polar orthorhombic (Pca21) Hf0.25Zr0.75O2 with Ge on 6.25% of the cation sites, stress-free, one quasi-random Zr23Hf7Ge2O64 cell, uniform polarization reversal through the tetragonal structure by r2SCAN+rVV10 (remark: this method missed its lab check; real films switch at far lower fields) => intrinsic coercive field from the maximum slope of the switching path, forward 8.5 MV/cm, theoretical intrinsic coercivity from the steepest slope of the polarization-reversal path, backward 6.8 MV/cm